{"formula": "splitting of surface-bound SiClCH₃ into surface-bound SiCH₃ and one chlorine adatom on the nickel/silicon-terminated (010) face of NiSi (b the shortest axis, c the longest)", "xc": "r2SCAN+rVV10//rev-vdW-DF2", "remark": "the same calculation in rev-vdW-DF2 missed its lab check; the surface itself rearranges; the barrier may be too low, as DFT didn't follow the whole path", "forward activation barrier from the adsorbed reactant [eV]": 0.53}
{"formula": "SiHCl3* → SiCl3* + H* over Si-terminated CoSi2(111) in the presence of 1.8 PF3 per nm²", "case": "lateral cell area: 1.12 nm²", "xc": "optB88-vdW//rev-vdW-DF2", "remark": "the same calculation in rev-vdW-DF2 missed its lab check on clean surfaces' barriers; DFT didn't follow the whole path", "forward activation barrier from the adsorbed reactant [eV]": 0.76, "apparent activation barrier, referenced to the gas-phase reactant [eV]": 0.12, "change in transition-state energy from the clean surface, with both energies relative to the gas [eV]": -0.08}